WMoTe4 (space group Pmn2_1, No. 31) by HSE06+D3(BJ) (remark: doubtful: the cell's symmetry or starting geometry may have kept it from a lower structure) -> energy of mixing from MoTe2 and WTe2 in the P21/m structure 0.405 meV/atom